Relaxed structures from a DFT study of the gas-phase ligand exchange Cu(hfac)(cod) + AlH3 → CuH(cod) + AlH2(hfac); cod: 1,5-cyclooctadiene, hfac: hexafluoroacetylacetonate

They can include metastable forms and fragments. Learned potentials proposed many of the starting structures.

A free molecule (13 C, 1 Cu, 6 F, 13 H and 2 O atoms, singlet), relaxed in ωB97X-D3(BJ):
35
pbc="F F F"
Cu -0.586 -0.21 -0.463
C 0.721 -0.76 1.635
H 0.951 0.259 1.97
C 1.537 -1.293 0.707
H 2.351 -0.66 0.335
C 1.459 -2.685 0.126
H 1.101 -3.393 0.885
H 2.478 -3.013 -0.132
C 0.601 -2.779 -1.15
H 1.141 -2.296 -1.981
H 0.495 -3.841 -1.439
C -0.776 -2.152 -1.089
H -1.245 -2.004 -2.071
C -1.585 -1.962 0.014
H -2.621 -1.666 -0.19
C -1.291 -2.397 1.443
H -0.786 -3.372 1.431
H -2.252 -2.568 1.95
C -0.495 -1.38 2.287
H -0.2 -1.855 3.24
H -1.168 -0.551 2.56
O -1.303 1.39 0.496
C -0.89 2.546 0.251
C 0.033 2.971 -0.72
H 0.268 4.03 -0.782
C 0.653 2.092 -1.625
O 0.532 0.851 -1.729
C 1.644 2.689 -2.655
F 1.764 4.025 -2.569
F 1.249 2.394 -3.904
F 2.867 2.159 -2.472
C -1.511 3.616 1.183
F -1.083 4.863 0.924
F -2.849 3.612 1.071
F -1.203 3.339 2.464

A free molecule (8 C, 1 Cu and 13 H atoms, singlet), relaxed in ωB97X-D3(BJ):
22
pbc="F F F"
Cu -0.383 1.93 0.469
C 1.645 0.447 -0.365
H 2.392 1.249 -0.364
C 1.468 -0.207 0.794
H 2.065 0.137 1.647
C 0.51 -1.339 1.078
H 0.929 -1.961 1.884
H 0.416 -2.002 0.209
C -0.874 -0.85 1.54
H -1.543 -1.719 1.682
H -0.776 -0.39 2.538
C -1.581 0.148 0.655
H -2.422 0.663 1.139
C -1.416 0.385 -0.679
H -2.13 1.081 -1.138
C -0.484 -0.33 -1.639
H -0.912 -0.248 -2.65
H -0.463 -1.403 -1.412
C 0.945 0.245 -1.688
H 0.909 1.227 -2.189
H 1.567 -0.395 -2.34
H 0.139 3.331 0.827

The products' complex (1 Al, 13 C, 1 Cu, 6 F, 16 H and 2 O atoms, singlet), relaxed in ωB97X-D3(BJ):
39
pbc="F F F"
Cu -1.077 -0.32 -1.053
C -2.518 -1.815 -0.765
H -3.435 -1.238 -0.93
C -1.783 -2.144 -1.881
H -2.166 -1.787 -2.844
C -0.668 -3.176 -1.944
H -0.918 -4.018 -1.283
H -0.647 -3.596 -2.961
C 0.744 -2.638 -1.628
H 1.12 -2.103 -2.513
H 1.431 -3.49 -1.472
C 0.849 -1.685 -0.457
H 1.628 -0.921 -0.549
C 0.124 -1.696 0.683
H 0.349 -0.925 1.429
C -0.92 -2.722 1.066
H -0.639 -3.702 0.657
H -0.908 -2.842 2.161
C -2.356 -2.352 0.643
H -2.743 -1.584 1.331
H -3.011 -3.233 0.772
O 1.383 1.935 -0.764
C 2.054 2.281 0.254
C 1.584 2.949 1.378
H 2.252 3.194 2.199
C 0.236 3.36 1.395
O -0.61 3.14 0.504
C -0.299 4.172 2.598
F 0.65 4.389 3.523
F -1.305 3.508 3.185
F -0.758 5.36 2.185
C 3.543 1.892 0.162
F 4.238 2.275 1.244
F 4.105 2.454 -0.916
F 3.661 0.557 0.049
Al -0.472 1.976 -1.086
H -1.516 0.956 -0.1
H -0.211 0.537 -2.152
H -0.992 3.051 -2.121

An intermediate (1 Al, 13 C, 1 Cu, 6 F, 16 H and 2 O atoms, singlet), relaxed in ωB97X-D3(BJ):
39
pbc="F F F"
Cu 1.124 0.448 -0.371
C 2.906 -0.659 0.456
H 3.691 -0.028 0.023
C 2.174 -0.121 1.472
H 2.435 0.898 1.785
C 1.129 -0.799 2.331
H 1.614 -1.204 3.237
H 0.441 -0.016 2.688
C 0.308 -1.915 1.652
H -0.56 -2.131 2.293
H 0.885 -2.847 1.609
C -0.197 -1.561 0.269
H -1.207 -1.137 0.214
C 0.436 -1.794 -0.903
H -0.118 -1.561 -1.819
C 1.811 -2.391 -1.112
H 2.188 -2.009 -2.073
H 1.718 -3.484 -1.239
C 2.86 -2.099 -0.016
H 2.709 -2.76 0.847
H 3.849 -2.36 -0.422
O -1.224 0.852 -1.99
C -2.264 1.056 -1.283
C -2.377 1.654 -0.046
H -3.377 1.825 0.348
C -1.271 2.033 0.774
O -0.074 1.784 0.627
C -1.623 2.758 2.103
F -2.745 3.488 2.012
F -0.631 3.558 2.496
F -1.815 1.827 3.065
C -3.537 0.495 -1.952
F -3.68 0.995 -3.186
F -4.656 0.767 -1.263
F -3.432 -0.844 -2.051
Al 0.294 1.738 -2.561
H 0.446 1.391 -4.105
H 1.596 0.909 -1.847
H 0.173 3.245 -2.062

The reactants' complex (1 Al, 13 C, 1 Cu, 6 F, 16 H and 2 O atoms, singlet), relaxed in ωB97X-D3(BJ):
39
pbc="F F F"
Cu -0.043 -0.377 0.182
C 1.157 -0.305 2.018
H 0.839 0.693 2.339
C 0.224 -1.3 2.107
H -0.753 -1.024 2.523
C 0.419 -2.777 1.846
H 0.659 -3.283 2.799
H -0.554 -3.184 1.53
C 1.486 -3.156 0.796
H 1.341 -4.217 0.539
H 2.492 -3.09 1.23
C 1.427 -2.345 -0.48
H 0.817 -2.755 -1.293
C 2.088 -1.196 -0.731
H 1.98 -0.772 -1.737
C 2.985 -0.414 0.203
H 2.95 0.637 -0.122
H 4.032 -0.738 0.063
C 2.632 -0.481 1.703
H 2.992 -1.419 2.146
H 3.187 0.321 2.214
O 0.471 1.404 -0.861
C -0.455 1.945 -1.46
C -1.865 1.813 -1.153
H -2.535 2.375 -1.811
C -2.239 1.845 0.267
O -1.56 1.493 1.21
C -3.65 2.435 0.56
F -4.565 1.988 -0.317
F -3.599 3.778 0.451
F -4.06 2.127 1.789
C -0.077 2.854 -2.662
F -0.085 4.139 -2.257
F -0.959 2.732 -3.667
F 1.138 2.567 -3.129
Al -2.087 -0.268 -1.715
H -3.636 -0.602 -1.784
H -1.132 -0.433 -2.981
H -1.463 -1.012 -0.353
